DFT results

* rhombohedral KNbO$_{3}$, (11$\bar{2}$0)-plane biaxial strain: -2%: r²SCAN+D3(BJ) theoretical smallest direct gap 3.261 eV
* HfCaNa2Te4 (P2/m), -1.6% (001) biaxial strain: GGA-PBEsol energy relative to the unstrained cell 3.183 meV/atom, mean in-plane stress, positive in tension -1.079 GPa
* KCdI$_{2}$Br (P4/mmm): SCAN+rVV10 volume 38 Å³ per atom
* LiLa$_{2}$AuO$_{2}$Se$_{2}$ (P$\bar{4}$m2), (001)-plane biaxial strain: +1.6%: DFT-LDA energy relative to the unstrained cell 3.825 meV/atom, mean in-plane stress, positive in tension 2.131 GPa